{"formula": "separation of gas-phase Se(SH) into neutral Se and SH fragments", "xc": "ωB97M-V//ωB97X-D3(BJ)", "remark": "not checked against measurements", "bond dissociation energy (BDE) at 0 K [eV]": 2.68}